DFT results

4H-carborundum (P63mc), Ni substituting for Si (NiSi), 4H polytype, charge 0, spin 1, on the hexagonal site of Si, about Cs symmetry by DD-PBE0 on HSE06 geometries → spin population summed over all C atoms 0.71 electrons, spin population summed over all Ni atoms 1.13 electrons, spin population summed over all Si atoms 0.17 electrons